Simulation summary

Hf2CAs (P63/mmc), biaxially strained by +1% in the (0001) plane
functional: PBEsol+SOC
density of states within about 0.2 eV of the Fermi level: 0.527 states/eV per atom
energy relative to the unstrained cell: 2.372 meV/atom
mean in-plane stress, positive in tension: 2.468 GPa

ZrTiIr4Cu2 (P4/mmm), +2% biaxial strain in the (100) plane
functional: r²SCAN
lattice constant c: 14.94 Å
density: 14.63 g/cm³
mean distance to the nearest neighbour: 2.676 Å
shortest distance from Zr to its first shell of neighbours: 2.739 Å
longest distance from Zr to its first shell of neighbours: 2.815 Å
strain normal to the (100) plane: -2.141 %

NbAl4 (I4/m)
functional: optB88-vdW
remark: doubtful: the cell is unstable against strain in DFT
elastic constant C11: 89.28 GPa
elastic constant C12: 136.9 GPa
elastic constant C13: 60.69 GPa
elastic constant C33: 162.7 GPa
elastic constant C44: 38.90 GPa

MnRuZnGa (F-43m), spins tetrahedral
functional: WC
density of states within about 0.4 eV of the Fermi level: 0.745 states/eV per atom
largest spin moment on one atom: 3.016 μB
energy relative to the parallel start: 223.4 meV per Mn atom

ScBiO4 (Cmmm), at 2 gigapascals
functional: HSE
calculated band gap: 2.00 eV

orthorhombic SrCuO2, uniaxial strain ε = -1% along [010]
functional: HSE
largest spin moment on one atom: 0.714 μB
energy relative to the unstrained cell: 0.566 meV/atom
uniaxial stress, positive in tension: -1.314 GPa

PbTiTeO6 (P-6c2)
functional: MACE-MPA-0 (machine-learned potential)
shear modulus (Hill average): 33.66 GPa
Young's modulus (Hill average): 89.53 GPa
elastic constant C11: 181.6 GPa
elastic constant C12: 97.70 GPa
elastic constant C13: 41.77 GPa
elastic constant C33: 111.4 GPa

TiSnS2Se2 (Cm)
functional: r2SCAN+D3(BJ)
lattice constant a: 13.57 Å
lattice constant b: 3.586 Å
lattice constant c: 6.413 Å
density: 4.676 g/cm³
mean distance to the nearest neighbour: 2.512 Å
β of the conventional cell: 117.8 °

Sc4IrCoAu2 (R-3m)
functional: MACE-MPA-0 (machine-learned potential)
elastic constant C44: 32.25 GPa
Poisson's ratio (Hill average): 0.357
longitudinal speed of sound in a polycrystal: 4.064 km/s
transverse speed of sound in a polycrystal: 1.914 km/s
elastic Debye temperature: 245.7 K

VSi (P213)
functional: r²SCAN
volume: 13.1 Å³ per atom

CsRbH2 (P4/mmm), +1.2% biaxial strain in the (110) plane
functional: AM05
calculated smallest direct gap: 2.812 eV

CsSbTe2 (R3m), +2.4% shear strain between [0001] and [11-20]
functional: r2SCAN+D3(BJ)
calculated band gap: 0.86 eV